Computed values

[ωB97M-V/SMD//B3LYP-D4] transition state 2 along the aqueous HCl pathway cleaving Zr-O in Zr(OH)3-OSi(OH)3, a cluster representing a silicate of Zr, 3 further explicit waters, etchant at 1 mol/L, its parts already together, a path on which the metal first binds the new group; at this point: 2 H transfers: Wiberg bond index (WBI) for the Zr-O bond to the departing group = 0.36, IAO atomic charge at the Zr centre = 1.65 e, leaving-oxygen IAO charge = -0.93 e
[ωB97M-V/SMD//B3LYP-D4] third transition state for Zr–O bond cleavage in ZrF3-OZr(OH)3 (ZrO2 cluster model) by HF in water, 3 further explicit waters, etchant at 1 mol/L, a path on which the metal first binds the new group; at this point: Zr-O breaks: Wiberg bond index (WBI) for the Zr-O bond to the departing group = 0.06, IAO atomic charge at the Zr centre = 1.94 e, leaving-oxygen IAO charge = -0.84 e